Simulation summary

HSE run on Na3CsS2 in P-4m2, #115 finished: formation energy = -1.0 eV/atom
GGA-PBEsol run on Co5MoCr2 in Cmmm, #65 finished: formation energy = 0.1 eV/atom
r²SCAN run on ZrHf3C2S2 in P-6m2, #187, P-6m2 site ordering, fraction of unlike pairs = 15% finished: formation energy = -1.6 eV/atom
DFT-LDA run on Sc4La2As2S in Cm, #8 (remark: doubtful: it includes the strain energy of another functional's geometry) finished: formation energy = -1.1 eV/atom
GGA-PBEsol run on MoGeO4 in P-421m, #113 (remark: doubtful) finished: formation energy = -1.8 eV/atom
PET-OMat-S (machine-learned potential) run on Al2Ni5Cu in I4/mmm, #139 finished: formation energy = -0.4 eV/atom
DFT-LDA run on GeRhF6 in R-3, #148 (remark: doubtful: it includes the strain energy of another functional's geometry) finished: formation energy = -2.0 eV/atom
HSE run on FeAc2NaSe6 in Fm-3m, #225 (remark: doubtful: it includes the strain energy of another functional's geometry) finished: formation energy = -1.1 eV/atom
MACE-MPA-0 (machine-learned potential) run on Ag2Fe2TiSe6 in P-31m (remark: doubtful: it relaxed to a cell whose proportions differ from the given one's by over 8%) finished: formation energy = -0.3 eV/atom
WC run on Y4C3 in I-43d, #220 (remark: doubtful: it includes the strain energy of another functional's geometry) finished: formation energy = -0.4 eV/atom
vdW-DF run on Sn4Ge2S3Te3 in P2/m, #10 (remark: doubtful: it includes the strain energy of another functional's geometry) finished: formation energy = -0.3 eV/atom
vdW-DF3-opt1 run on Ge4SSe2Te in P2/m, #10 finished: formation energy = -0.2 eV/atom
MACE-MPA-0 (machine-learned potential) run on In5Pd4Co in P4/mmm, #123 finished: formation energy = -0.4 eV/atom
HSE run on Y6Cu4AgAu in I4/mmm finished: formation energy = -0.4 eV/atom
rMS-RPBEl run on Nb4Si3 in I4/mmm (remark: doubtful: it includes the strain energy of another functional's geometry) finished: formation energy = -0.4 eV/atom
GGA-PBEsol run on Co7Zr4Ge6 in Im-3m, #229 finished: formation energy = -0.7 eV/atom